CaHfN₂O₈ (space group P3̄) | DFT-r2SCAN | C33: 115.1 GPa | C44: 42.28 GPa | ν (Hill average): 0.251 | longitudinal sound speed in the polycrystalline material: 5.072 km/s | v_t (polycrystal): 2.923 km/s | Debye temperature derived from elastic moduli: 437.2 K